Simulation summary

Compound & Symmetry & Functional & Cell volume per atom [Å3/atom] \\
\hline
CaMn4Au3O12 & Im-3 & r²SCAN+U & 11 \\